DFT results

At the DFT (PBEsol) level, TiO2(B) in C2/m shows a compression modulus of 194 GPa. Experiment gives TiO2 (rutile, P42/mnm) a bulk modulus of 222 GPa (K' fixed at 4, high-pressure X-ray diffraction).
At the DFT (PBEsol) level, InGa3Sb2As2 in R3m shows a compression modulus of 56 GPa.
According to DFT (PBEsol), SnSi6C7 in R3m has a compression modulus of 204 GPa.
According to DFT (PBEsol), NiSc in Cmcm has a compression modulus of 105 GPa.
According to PET-OMAD-S (machine-learned potential), Ba2SSe3Te2 in Fmm2 has a compression modulus of 38 GPa.
At the HSE06 hybrid DFT level, Mo2NTa in C2/m shows a compression modulus of 307 GPa.
At the GFN1-xTB (tight binding) level, AlGa3P3Sb in R3m shows a compression modulus of 68 GPa.
According to HSE12s, CrMoRu in Imma has a compression modulus of 287 GPa.